First-principles data

CeIrGaH [P4/nmm] / DFT (r2SCAN) / d_NN(Ce–H) 2.45 Å / d_NN(Ir–Ga) 2.49 Å